First-principles data

crystal  space group  system  experimental value  theory  remark  result
Mo2N3  Cm  neutral carbon interstitial, 30-atom host supercell  -  PBEsol  -  M_tot per cell 0.002 μB; highest spin magnetic moment among all atomic sites 0.001 μB
KHfO3  C2/c  -  -  rMS-RPBEl  -  electron effective mass 3.01 m0
CuSbSe  Pnma  -  -  r2SCAN  -  formation energy -0.16 eV per atom
Au2GeSb  R-3m  (11-20) surface, 4.0 Å film  -  r2SCAN  -  electronic density of states near the Fermi level (within about 0.2 eV) 0.390 states/eV per atom
monoclinic gallium(III) sulfide  -  -  band gap 3.2 eV  HSE06  -  computed largest gap near EF 3.009 eV; computed energy gap between occupied and unoccupied states 3.009 eV
LiScIrSb  F-43m  -  -  HISS  -  computed smallest valence-to-conduction band gap at the same k-point 1.684 eV; direction-averaged hole mass mh (harmonic mean) 0.252 m0
SnGe3  Cm  indium-on-germanium substitution (site 10 of 12), 1 of 36 replaced  -  PBEsol  -  electronic density of states near the Fermi level (within about 0.4 eV) 0.119 states/eV per atom
CoPd2  Immm  (001) surface, 4.0 Å film  -  BLYP  doubtful: it includes the strain energy of another functional's geometry  E_surf 1.15 J/m2
Zr2VTe6  C2/m  -  -  LDA  -  electronic density of states near the Fermi level (within about 0.4 eV) 0.570 states/eV per atom; spin polarisation in the vicinity of the Fermi level 51.17 %; highest spin magnetic moment among all atomic sites 1.737 μB
In4Ga3Te6Se  P-1  -  -  MACE-MPA-0 (machine-learned potential)  -  compression modulus 38 GPa
Zr2Co2Au  P4/mbm  -  -  PBEsol  -  cell length a 6.887 Å; lattice constant c 3.293 Å
H2Cd2SO6  C2/c  Ga substituting for Cd, 1 in 8  -  PET-OMat-S (machine-learned potential)  -  energy of substitution -0.31 eV
BaPt4In6  P-6m2  neutral In vacancy (11-fold site), 33-atom cell, from the pure elements  -  PBEsol  -  formation energy 1.94 eV
CuIn2Bi2  C2/c  -  -  PBEsol  -  cell length a 6.441 Å; b 12.07 Å; lattice constant c 6.362 Å
Sc4HfTi3Ir6  Cm  -  -  PET-MAD-S 1.6 (machine-learned potential)  -  average volume per atom 17.9 Å3/atom
Zn3CoTe4O12  P-1  -  -  MACE-MPA-0 (machine-learned potential)  -  compression modulus 95 GPa
AgCu5 (110) surface  P4/mmm  thickness t = 7.5 Å  -  EAM (force field)  -  E_surf 1.21 J/m2
TiTa2Si2 (100) surface  P4/mbm  thickness t = 13.2 Å  -  HSE06  doubtful: it includes the strain energy of another functional's geometry  E_surf 3.13 J/m2
LuAgSn  -  (10-10) film, about 8 Å thick, with Li for the outermost Ag  -  r2SCAN  -  WF 3.74 eV
cobalt indate  Fd-3m  neutral vacancy on the indium sublattice, 28-atom supercell, elemental reference states  -  PBEsol  -  formation energy 3.08 eV
Sc5SbTe4  I4/m  neutral vacancy on the scandium sublattice (next to 2 Sb and 4 Te), 30-atom supercell, elemental reference states  -  LDA  doubtful: it includes the strain energy of another functional's geometry  formation energy 1.05 eV
YRh2Zn4  P4_2/mnm  -  -  PBEsol  without LO-TO splitting  top zone-centre optical mode 247 cm^-1
NpCo2Si2  I4/mmm  arsenic-on-silicon substitution, 1 of 10 replaced  -  PBEsol  not the ground state  cell length a 3.809 Å; lattice constant c 9.760 Å; average distance from the dopant site to its 5 nearest neighbors 2.343 Å; lattice volume change on a per-atom basis 0.601 %
Hf3WAl8  Cm  neutral vacancy on the hafnium sublattice (next to 12 Al and 4 Hf), 36-atom host supercell  -  r2SCAN  -  mean outward relaxation of the nearest neighbours around the defect 0.015 Å; largest host-atom relaxation distance 0.069 Å
Cu7Al3 (100) surface  C2/m  thickness t = 19.2 Å  -  r2SCAN+D4  -  electronic density of states near the Fermi level (within about 0.2 eV) 0.286 states/eV per atom
SrCoSi  P4/nmm  neutral vacancy on the silicon sublattice, 24-atom host supercell  -  LDA  -  electronic density of states near the Fermi level (within about 0.4 eV) 0.757 states/eV per atom
Th2NBiS  I-4m2  -  -  MACE-MPA-0 (machine-learned potential)  -  average volume per atom 25.1 Å3/atom
PbCd2SeTe2 (010) surface  Cm  thickness t = 6.8 Å  -  HSE06  -  ionization potential 5.38 eV
Fe6Co  -  thin (11-20)-oriented layer, slab thickness ca. 10 Å, Miller indices {321} in the underlying cubic lattice, Al substitution at the outermost Fe positions  -  HSE12s  -  total magnetic moment per atom 2.37 μ_B/atom
Sc6ZnSb2  P-62m  neutral zinc-on-antimony antisite defect, 27-atom supercell, elemental reference states  -  HSE06  doubtful: it includes the strain energy of another functional's geometry  formation energy 2.48 eV
TiNi2Cu  P4/mmm  neutral nickel-on-copper antisite defect, 32-atom supercell, elemental reference states  -  optB86b-vdW  doubtful: it includes the strain energy of another functional's geometry  formation energy -0.14 eV
GaPO2S2  P1  antimony-on-sulfur substitution (site 1 of 2), 1 of 12 replaced  -  optB86b-vdW  -  computed energy gap between occupied and unoccupied states 0.618 eV